First-principles data

## tetragonal Sr$_4$Sb$_2$O (I4mm)
G0W0 with spin-orbit coupling results
calculated bandgap energy: 1.9 eV

## MgCd3Te4 (P-43m)
evGW0 results
calculated bandgap energy: 2.4 eV